Calculated properties

β-Si₃N₄, complex of Ti at the Si position and the N vacancy, charge +3, on the N site with 3 Si at 1.73 Å, atom: N with 2 Si at 1.73 Å and 1 Ti at 1.86 Å, 1.9 Å from the defect / PBEsol ΔSCF on r2SCAN geometries (remark: such values missed their lab check) / N 1s core-level shift relative to the same site in the perfect crystal: 0.99 eV / N 1s XPS chemical shift vs. the mean of all nitrogen sites in the defect-free crystal: 1.08 eV
the reaction BH3* → BH2* + H* on Rh(111) precovered with 11.9 F per nm², 1.01 nm² cell / RPBE//rev-vdW-DF2 (remark: not checked against measurements) / ΔE_rxn (species adsorbed separately): 0.26 eV
bare Pd(111) surface, reaction N2H4 → NHNH2* + H* (dissociative adsorption), 1.05 nm² simulation cell / rev-vdW-DF2//r2SCAN+rVV10 (remark: not checked against measurements; its electronic state is in doubt) / adsorption energy before reaction (negative if bound): -1.18 eV / energy of the product relative to the separated reactants: -1.19 eV
aqueous cleavage of the Si-N bond of Si(OPO(OH)2)(OH)2-NHSiH3 (a cluster model of nitride in phosphoric acid) by HO2⁻ (keeping its O-O bond), 3 additional explicit water molecules, 1 M etchant, associative pathway, not the lowest path found / r2SCAN-D4/SMD//B3LYP-D4 (remark: this method missed its lab check; ωB97M-V's Si-N barriers are far below those from measured etch rates) / Gibbs free energy barrier at 25 °C (largest rise from the reactants or any preceding minimum): 63.5 kJ mol⁻¹